First-principles data

Zr2InC MAX phase, (0001) biaxial strain, ε = -1.5%; LDA; mean atomic volume 17 A^3/atom
InGa2BN4 [Cm, no. 8], under 20 GPa pressure; LAK; electron band mass 0.29 m0
BaSrTi2O6 [Fm-3m, no. 225], (001) biaxial strain, ε = +0.75%; PBEsol; mean atomic volume 12 A^3/atom
Mo2S2SeTe [P3m1, no. 156]; PBE+D3(BJ); mean atomic volume 19 A^3/atom